DFT results

Within SCAN, SnAlNb6 in Pm-3, cubic (remark: doubtful: the cell and its end members may not have kept one structure) is found to have an E_mix (ref. Nb3Al and Nb3Sn, both Pm-3n) of 3.744 meV per atom.